Compound, Symmetry, Case, Theory, Result
Ca3AsSb, Pmm2, "(001) biaxial strain, ε = -1%", GW (G0W0 from PBE), theoretical lowest direct bandgap 1.562 eV
MgW, Cmmm, -1% biaxial strain in the (010) plane, WC, "near-Fermi-level density of states (DOS, window half-width ≈ 0.2 eV) 0.537 states/eV per atom"
MnMg2In, Fm-3m, -, DFT-PBE, heat of formation 0.15 eV per atom
body-centered cubic Ru, -, -, r2SCAN+rVV10, "near-Fermi-level density of states (DOS, window half-width ≈ 0.2 eV) 1.776 states/eV per atom; E − E_hcp 659.2 meV/atom"